Q: What does r2SCAN+U give for Cu2Fe5(PO4)6 [P-1]?
A: The electron occupation of the 2p subshell per oxygen atom is 5.1 and the oxygen 2p band centre (filled states only, valence band top at zero) is -4.54 eV.

Task: estimate the r2SCAN meta-GGA result for TiCo2Pt [P4/mmm].
Answer: λ at the reflectance dip 460 nm and minimum reflectance of the dip 62 %